NbBiO₄ (space group C2/c) by HSE06 -> E_f -2.2 eV atom⁻¹
Ga₂Hg₂Y (space group I4/mmm) by MS-PBEl (remark: doubtful: it includes the strain energy of another functional's geometry) -> E_f -0.4 eV atom⁻¹
Nb5WC3N3 (space group P3m1) by BEEF-vdW (remark: doubtful: it includes the strain energy of another functional's geometry) -> E_f -0.6 eV atom⁻¹
NiHf₄As (space group P4/mcc) by SevenNet-0 (machine-learned potential) -> E_f -0.6 eV atom⁻¹
Si₄CGe₃ (space group P3m1) by SevenNet-l3i5 (machine-learned potential) -> E_f 0.3 eV atom⁻¹
SiSe (space group F4̄3m) by HSE06 (remark: doubtful: it includes the strain energy of another functional's geometry) -> E_f 0.5 eV atom⁻¹
Mg₂AsN₃ (space group Cmc2₁) by PET-OMat-S (machine-learned potential) -> E_f -0.5 eV atom⁻¹
WBaO₄ (space group I4₁/amd) by WC -> E_f -2.7 eV atom⁻¹; vs observed: WBaO4 (I41/a): formation enthalpy -2.942 eV/atom (298 K)
Co₃Sr₂O₅ (space group Cmmm) by PBEsol (remark: doubtful) -> E_f -1.7 eV atom⁻¹
FeLa₂BaO₆ (space group R3̄) by rSCAN (remark: doubtful: it includes the strain energy of another functional's geometry) -> E_f -2.8 eV atom⁻¹
Cu₃Nb (space group Pm3̄m) by PBEsol -> E_f 0.4 eV atom⁻¹
YTaS4 (space group P2/m) by BEEF-vdW -> E_f -1.4 eV atom⁻¹